{"formula": "Ga2AlN2P", "sg": "P3m1", "case": "(11-20)-plane biaxial strain: -1%", "xc": "r2SCAN meta-GGA", "remark": "doubtful", "electron-phonon coupling constant λ": 0.166, "electrons' mean free path at 300 K [nm]": 39.26}